## CuNiTe in No. 216
vdW-DF3-opt1 results
remark: without LO-TO splitting
maximum zone-center phonon frequency (no LO-TO splitting): 221 cm^-1